Compound & Space group & Method & Theoretical energy gap [eV] \\
\hline
Ti2TaSi6 & C222, No. 21 & HSE & 0.0 \\